Calculated properties

an isolated pair of neutral Ca and Ge atoms (lowest electronic state found, relative to the separate atoms) was studied in scalar-relativistic CCSD(T) (remark: not checked against measurements), where its interaction energy at a separation of 0.2 Å equals 11720.8 eV, its interaction energy at a separation of 0.25 Å equals 7143.2 eV, its interaction energy at a separation of 0.3 Å equals 4622.1 eV, its interaction energy at a separation of 0.35 Å equals 3162.7 eV, its interaction energy at a separation of 0.4 Å equals 2267.8 eV and its interaction energy at a separation of 0.45 Å equals 1652.9 eV.

an isolated pair of neutral Be and Cu atoms (lowest electronic state found, relative to the separate atoms) was studied in scalar-relativistic ωB97M-V (remark: not checked against measurements), where its interaction energy at a separation of 0.35 Å equals 656.0 eV, its interaction energy at a separation of 0.4 Å equals 469.3 eV, its interaction energy at a separation of 0.45 Å equals 345.6 eV, its interaction energy at a separation of 0.5 Å equals 258.0 eV, its interaction energy at a separation of 0.6 Å equals 145.1 eV and its interaction energy at a separation of 0.7 Å equals 82.57 eV.

Within scalar-relativistic CCSD(T), an isolated neutral B–Se atom pair (lowest electronic state found, relative to the separated-atom limit) (remark: not checked against measurements) is found to have an interaction energy at a separation of 0.8 Å of 82.04 eV, an interaction energy at a separation of 0.9 Å of 51.72 eV, an interaction energy at a separation of 1 Å of 31.31 eV, an interaction energy at a separation of 1.1 Å of 17.46 eV, an interaction energy at a separation of 1.2 Å of 8.283 eV and an interaction energy at a separation of 1.3 Å of 2.410 eV.

Within scalar-relativistic Hartree-Fock, an isolated neutral Br–Y atom pair (lowest electronic state found, relative to the separated-atom limit) (remark: not checked against measurements) is found to have an interaction energy at a separation of 0.7 Å of 674.3 eV, an interaction energy at a separation of 0.8 Å of 421.5 eV, an interaction energy at a separation of 0.9 Å of 277.3 eV, an interaction energy at a separation of 1 Å of 186.7 eV, an interaction energy at a separation of 1.1 Å of 126.6 eV and an interaction energy at a separation of 1.2 Å of 86.88 eV.

Within scalar-relativistic ωB97M-V, an isolated neutral Ti–Kr atom pair (lowest electronic state found, relative to the separated-atom limit) (remark: not checked against measurements) is found to have an interaction energy at a separation of 2 Å of 3.218 eV, an interaction energy at a separation of 2.2 Å of 1.635 eV, an interaction energy at a separation of 2.4 Å of 0.917 eV, an interaction energy at a separation of 2.6 Å of 0.577 eV, an interaction energy at a separation of 2.8 Å of 0.388 eV and an interaction energy at a separation of 3 Å of 0.259 eV.

Within scalar-relativistic ωB97M-V, an isolated neutral Te–Pt atom pair (lowest electronic state found, relative to the separated-atom limit) (remark: not checked against measurements) is found to have an interaction energy at a separation of 0.9 Å of 516.2 eV, an interaction energy at a separation of 1 Å of 326.7 eV and an interaction energy at a separation of 1.1 Å of 209.5 eV.

an isolated neutral Co–Cd atom pair (lowest electronic state found, relative to the separated-atom limit) was studied in scalar-relativistic ωB97M-V (remark: not checked against measurements), where its interaction energy at a separation of 2.2 Å equals 0.636 eV and its interaction energy at a separation of 2.4 Å equals 0.152 eV.

an isolated neutral Re–Au atom pair (lowest electronic state found, relative to the separated-atom limit) was studied in scalar-relativistic PBE0 (remark: not checked against measurements; lacks spin-orbit coupling, which matters here), where its interaction energy at a separation of 1.1 Å equals 197.4 eV, its interaction energy at a separation of 1.2 Å equals 123.8 eV, its interaction energy at a separation of 1.3 Å equals 78.46 eV, its interaction energy at a separation of 1.4 Å equals 50.16 eV, its interaction energy at a separation of 1.5 Å equals 32.24 eV and its interaction energy at a separation of 1.6 Å equals 20.50 eV.

an isolated neutral Zr–Tc atom pair (lowest electronic state found, relative to the separated-atom limit) was studied in scalar-relativistic Hartree-Fock (remark: not checked against measurements), where its interaction energy at a separation of 1.3 Å equals 41.08 eV, its interaction energy at a separation of 1.4 Å equals 24.63 eV, its interaction energy at a separation of 1.5 Å equals 14.66 eV, its interaction energy at a separation of 1.6 Å equals 8.916 eV, its interaction energy at a separation of 1.8 Å equals 3.718 eV and its interaction energy at a separation of 2 Å equals 1.584 eV.

an isolated neutral Rb–Xe atom pair (lowest electronic state found, relative to the separated-atom limit) was studied in scalar-relativistic ωB97M-V (remark: not checked against measurements), where its interaction energy at a separation of 1.3 Å equals 96.63 eV, its interaction energy at a separation of 1.4 Å equals 70.67 eV, its interaction energy at a separation of 1.5 Å equals 52.58 eV, its interaction energy at a separation of 1.6 Å equals 39.13 eV, its interaction energy at a separation of 1.8 Å equals 21.99 eV and its interaction energy at a separation of 2 Å equals 12.30 eV.

an isolated neutral Ga–Mo atom pair (lowest electronic state found, relative to the separated-atom limit) was studied in scalar-relativistic CCSD(T) (remark: not checked against measurements), where its interaction energy at a separation of 0.45 Å equals 2762.4 eV, its interaction energy at a separation of 0.5 Å equals 2040.6 eV, its interaction energy at a separation of 0.6 Å equals 1080.6 eV, its interaction energy at a separation of 0.7 Å equals 599.6 eV, its interaction energy at a separation of 0.8 Å equals 356.2 eV and its interaction energy at a separation of 0.9 Å equals 222.7 eV.

an isolated pair of neutral Cl and Pt atoms (lowest electronic state found, relative to the separate atoms) was studied in scalar-relativistic Hartree-Fock (remark: not checked against measurements), where its interaction energy at a separation of 0.3 Å equals 7721.3 eV, its interaction energy at a separation of 0.35 Å equals 5184.8 eV, its interaction energy at a separation of 0.4 Å equals 3592.7 eV, its interaction energy at a separation of 0.45 Å equals 2538.4 eV, its interaction energy at a separation of 0.5 Å equals 1833.5 eV and its interaction energy at a separation of 0.6 Å equals 1023.3 eV.

an isolated neutral Ba–Bi atom pair (lowest electronic state found, relative to the separated-atom limit) was studied in scalar-relativistic r2SCAN (remark: not checked against measurements), where its interaction energy at a separation of 0.4 Å equals 9635.2 eV, its interaction energy at a separation of 0.45 Å equals 6797.2 eV, its interaction energy at a separation of 0.5 Å equals 4950.1 eV, its interaction energy at a separation of 0.6 Å equals 2743.4 eV, its interaction energy at a separation of 0.7 Å equals 1601.6 eV and its interaction energy at a separation of 0.8 Å equals 989.0 eV.

an isolated neutral Be–Zr atom pair (lowest electronic state found, relative to the separated-atom limit) was studied in scalar-relativistic Hartree-Fock (remark: not checked against measurements), where its interaction energy at a separation of 1.4 Å equals 8.135 eV, its interaction energy at a separation of 1.5 Å equals 6.189 eV, its interaction energy at a separation of 1.6 Å equals 4.399 eV, its interaction energy at a separation of 1.8 Å equals 2.043 eV, its interaction energy at a separation of 2 Å equals 0.737 eV and its interaction energy at a separation of 2.2 Å equals 0.088 eV.

an isolated pair of neutral K and Cd atoms (lowest electronic state found, relative to the separate atoms) was studied in scalar-relativistic Hartree-Fock (remark: not checked against measurements), where its interaction energy at a separation of 3.25 Å equals 0.320 eV and its interaction energy at a separation of 3.5 Å equals 0.178 eV.

Within scalar-relativistic ωB97M-V, an isolated pair of neutral Mo and Bi atoms (lowest electronic state found, relative to the separate atoms) (remark: not checked against measurements; lacks spin-orbit coupling, which matters here) is found to have an interaction energy at a separation of 1.2 Å of 133.6 eV, an interaction energy at a separation of 1.3 Å of 90.31 eV, an interaction energy at a separation of 1.4 Å of 61.42 eV, an interaction energy at a separation of 1.5 Å of 41.84 eV, an interaction energy at a separation of 1.6 Å of 27.78 eV and an interaction energy at a separation of 1.8 Å of 11.26 eV.

Within scalar-relativistic CCSD(T), an isolated pair of neutral Ca and Sb atoms (lowest electronic state found, relative to the separate atoms) (remark: not checked against measurements) is found to have an interaction energy at a separation of 0.6 Å of 1031.6 eV, an interaction energy at a separation of 0.7 Å of 608.7 eV, an interaction energy at a separation of 0.8 Å of 381.5 eV, an interaction energy at a separation of 0.9 Å of 252.0 eV, an interaction energy at a separation of 1 Å of 172.1 eV and an interaction energy at a separation of 1.1 Å of 118.9 eV.

Within scalar-relativistic Hartree-Fock, an isolated pair of neutral N and In atoms (lowest electronic state found, relative to the separate atoms) (remark: not checked against measurements) is found to have an interaction energy at a separation of 1 Å of 56.53 eV, an interaction energy at a separation of 1.1 Å of 36.79 eV, an interaction energy at a separation of 1.2 Å of 24.18 eV, an interaction energy at a separation of 1.3 Å of 15.97 eV, an interaction energy at a separation of 1.4 Å of 10.42 eV and an interaction energy at a separation of 1.5 Å of 6.750 eV.

an isolated pair of neutral Re and Hg atoms (lowest electronic state found, relative to the separate atoms) was studied in scalar-relativistic MP2 (remark: not checked against measurements), where its interaction energy at a separation of 0.45 Å equals 7881.1 eV, its interaction energy at a separation of 0.5 Å equals 5492.7 eV, its interaction energy at a separation of 1 Å equals 336.5 eV and its interaction energy at a separation of 1.1 Å equals 212.8 eV.

Within scalar-relativistic r2SCAN, an isolated neutral Li–Al atom pair (lowest electronic state found, relative to the separated-atom limit) (remark: not checked against measurements) is found to have an interaction energy at a separation of 0.6 Å of 88.52 eV, an interaction energy at a separation of 0.7 Å of 53.86 eV, an interaction energy at a separation of 0.8 Å of 34.15 eV, an interaction energy at a separation of 0.9 Å of 22.66 eV, an interaction energy at a separation of 1 Å of 15.70 eV and an interaction energy at a separation of 1.1 Å of 11.26 eV.

an isolated neutral Ne–Pb atom pair (lowest electronic state found, relative to the separated-atom limit) was studied in scalar-relativistic PBE0 (remark: not checked against measurements; lacks spin-orbit coupling, which matters here), where its interaction energy at a separation of 1.5 Å equals 12.14 eV, its interaction energy at a separation of 1.6 Å equals 7.989 eV, its interaction energy at a separation of 1.8 Å equals 3.517 eV, its interaction energy at a separation of 2 Å equals 1.559 eV, its interaction energy at a separation of 2.2 Å equals 0.682 eV and its interaction energy at a separation of 2.4 Å equals 0.287 eV.

Within scalar-relativistic ωB97M-V, an isolated neutral Cd–Sn atom pair (lowest electronic state found, relative to the separated-atom limit) (remark: not checked against measurements) is found to have an interaction energy at a separation of 2.4 Å of 0.031 eV and an interaction energy at a separation of 2.6 Å of -0.394 eV.

Within scalar-relativistic Hartree-Fock, an isolated neutral Cu–Ga atom pair (lowest electronic state found, relative to the separated-atom limit) (remark: not checked against measurements) is found to have an interaction energy at a separation of 1.2 Å of 37.31 eV, an interaction energy at a separation of 1.3 Å of 23.47 eV, an interaction energy at a separation of 1.4 Å of 14.97 eV, an interaction energy at a separation of 1.5 Å of 9.629 eV, an interaction energy at a separation of 1.6 Å of 6.202 eV and an interaction energy at a separation of 1.8 Å of 2.521 eV.

Within scalar-relativistic MP2, an isolated neutral Zn–Cs atom pair (lowest electronic state found, relative to the separated-atom limit) (remark: not checked against measurements) is found to have an interaction energy at a separation of 1 Å of 179.8 eV, an interaction energy at a separation of 1.1 Å of 116.3 eV, an interaction energy at a separation of 1.2 Å of 77.53 eV, an interaction energy at a separation of 1.3 Å of 52.90 eV, an interaction energy at a separation of 1.4 Å of 36.69 eV and an interaction energy at a separation of 1.5 Å of 25.82 eV.